Calculations on AlSbSiS (P3m1) with GAM (remark: doubtful) yield a mean electron effective mass of 0.28 electron masses.

Calculations on Rb<sub>2</sub>MgSiS<sub>4</sub> (I-42m) with rMGGAC yield a mean electron effective mass of 0.66 electron masses.

With mBJ, we obtain for SrSnSe<sub>2</sub> (Cm) a mean electron effective mass of 0.24 electron masses.

Calculations on KMgBiCl<sub>6</sub> (P312) with DFT-PBEsol yield a mean electron effective mass of 1.20 electron masses.